C13H8AgF3N4O3S2 (P-1) was studied in r2SCAN+rVV10, where its me* at 28° from [10−1] equals 1.4 m_e, its me* at 6° from [1−11] equals 8.5 m_e and its me* at 12° from [111] equals 16 m_e. Within r²SCAN, Cm2SeF4 (R-3m) is found to have an in-plane electron effective mass m*ab of 21 m_e. metavariscite-type InPO4·2H2O was studied in r²SCAN, where its effective electron mass at 8° to the a* axis equals 0.50 m_e, its me*[010] equals 0.51 m_e and its conduction-band effective mass at 8° from the c axis equals 0.53 m_e. Within r²SCAN, Li2ScReN4 (I212121) is found to have a c-axis electron effective mass of 0.85 m_e, an effective electron mass in the a direction of 1.6 m_e and a me*[010] of 2.1 m_e. Cs2NaBiBr6 (P21/c) was studied in r2SCAN+rVV10, where its me* at 24° from [101] equals 0.53 m_e, its me*[010] equals 0.54 m_e and its me* at 12° from [10−1] equals 0.72 m_e. Within r²SCAN, Tl3ZrF7 (R3m) is found to have an in-plane electron effective mass m*ab of 0.67 m_e and a c-axis electron effective mass of 1.1 m_e. Ba2SrGe12O27 (C2) was studied in r²SCAN, where its conduction-band effective mass at 4° from the c axis equals 0.38 m_e and its electron effective mass perpendicular to that direction equals 0.40 m_e. C14H17IO3 (P-1) was studied in r2SCAN+rVV10, where its me* at 15° from [110] equals 7.6 m_e, its me* at 23° from [1−10] equals 12 m_e and its me* (12° from c*) equals 24 m_e. scheelite-type KOsO4 was studied in r²SCAN, where its in-plane electron effective mass m*ab equals 3.9 m_e. Na2RaU2O7 (I4/mmm) was studied in r2SCAN+U, where its in-plane electron effective mass m*ab equals 3.1 m_e. LiLa2ScS5 (Cmc2_1) was studied in r²SCAN, where its effective electron mass in the a direction equals 0.45 m_e, its c-axis electron effective mass equals 0.50 m_e and its me*[010] equals 1.2 m_e. stillwellite-type BaBPO5 was studied in r²SCAN, where its in-plane electron effective mass m*ab equals 0.49 m_e and its c-axis electron effective mass equals 0.52 m_e.